amorphous InGaZnO4 of low density (5.53 g/cm³), Ga atom (bonded to 4 O at 1.84 to 1.87 Å) (the higher in coupling of 2 such), defect-free, quenched sample 4 | r²SCAN with semicore states (remark: such values missed their lab check; a learned potential made the glass; the sign means little, as η is near 1) | ⁷¹Ga NMR quadrupolar coupling parameter C_Q -11.5 MHz